{"compound": "LiBi2NbO6", "space_group": "R3", "system": "R3 atomic arrangement with 40% mixed pairs", "method": "DFT (LDA)", "remark": "doubtful: it includes the strain energy of another functional's geometry", "energy measured from that of the R3 ordering with an unlike-pair fraction of 71% [meV per atom]": 76.46}
{"compound": "SrLa2SnO6", "space_group": "R3", "system": "R3 atomic arrangement with 67% mixed pairs", "method": "DFT (r2SCAN)", "remark": "doubtful: a label or description may not fit the structure that was computed", "energy measured from that of the R3 ordering with an unlike-pair fraction of 71% [meV per atom]": -10.78}